Calculated properties

crystal & symmetry & functional & net magnetic moment [μB per atom] \\
\hline
Cl$_4$MnNi & No. 43 & r²SCAN+U & 0.00 \\
GeI$_2$La$_2$ & No. 164 & r²SCAN+rVV10 & 0.00 \\
double perovskite Ba$_2$IrLaO$_6$ & No. 148 & DFT (r2SCAN) & 0.20 \\
sodium scandium tetrafluoride (NaScF$_4$) & No. 143 & DFT (PBEsol) & 0.00 \\
AlV$_3$ & No. 123 & DFT (r2SCAN) & 0.00 \\
ZrFe6Sn6 & P6/mmm & DFT (r2SCAN) & 0.00 \\
Ni$_2$O$_4$Pt & No. 65 & PBE+U & 0.00 \\
N$_3$NbSr$_3$ & No. 63 & DFT (r2SCAN) & 0.00 \\